Q: What does optB88-vdW give for the (110) surface of K2LiGaAs2 (Cmce) (4.8 Å film)?
A: The electron affinity is 2.36 eV.

Q: What does HISS give for a (010)-oriented CuCd2InSe4 surface (Cm, No. 8) (4.2 Å thick layer)?
A: The electron affinity is 3.56 eV.

Task: estimate the r2SCAN+rVV10 result for a (110)-oriented SrAg2GeS4 surface (Pmn2_1, No. 31) (10.6 Å thick layer).
Answer: electron affinity 3.21 eV

Task: estimate the r2SCAN+D3(BJ) result for a 2D sheet of 1T-TiS2 (2 layers thick).
Answer: electron affinity 5.82 eV

Task: estimate the rev-vdW-DF2 result for a (100)-oriented ordered Si0.5Ge0.25Sn0.25 surface (Ama2, No. 40) (H-terminated 10.0 Å slab).
Answer: electron affinity 3.89 eV

Task: estimate the r2SCAN meta-GGA result for a (100)-oriented WV2O6 surface (P4_2/mnm, No. 136) (4.6 Å thick layer).
Answer: electron affinity 4.98 eV

Q: What does GGA-PBEsol give for a (100)-oriented Ga6PAs5 surface (C2, No. 5) (6.0 Å thick layer)?
A: The electron affinity is 4.89 eV.

Q: What does GGA-PBEsol give for a (100)-oriented ordered Cd0.2Hg0.4Zn0.4Se surface (I-4m2, No. 119) (6.3 Å thick layer)?
A: The electron affinity is 4.31 eV.

Q: What does HISS give for the (11-20) surface of MgZn4S4Te (R3m) (5.9 Å film)?
A: The electron affinity is 2.95 eV.

Task: estimate the r2SCAN meta-GGA result for a (010)-oriented BiInSe3 surface (Pnma, No. 62) (6.1 Å thick layer).
Answer: electron affinity 3.94 eV

Task: estimate the TM result for a sheet of TiSn3S7Se (Pm) (1 layer).
Answer: electron affinity 5.79 eV

Q: What does r2SCAN meta-GGA give for a (100)-oriented Cu2SiSSe2 surface (Cmc2_1, No. 36) (11.4 Å thick layer)?
A: The electron affinity is 3.57 eV.

Task: estimate the r2SCAN meta-GGA result for the (11-20) surface of In3GaPAs3 (P3m1) (6.3 Å film).
Answer: electron affinity 4.23 eV

Task: estimate the WC result for the (010) surface of Be2Zn3SSe4 (Cm) (3.8 Å film).
Answer: electron affinity 2.76 eV

Task: estimate the DFT-LDA result for the (100) surface of La2OSe2 (Cmc21) (4.2 Å film).
Answer: electron affinity 3.33 eV

Task: estimate the rev-vdW-DF2 result for a 2D sheet of LiO2Cl (P4_2/ncm, No. 138) (3 layers thick).
Answer: electron affinity 2.54 eV